Computed values

rev-vdW-DF2//PBE0-D3(BJ) predicts that the gas-phase reaction Al(CH3)F2 → AlF + CH3F (remark: the same calculation in ωB97M-V missed its lab check on main-group barriers) has an activation enthalpy at 298 K (one step) of 380.3 kJ/mol.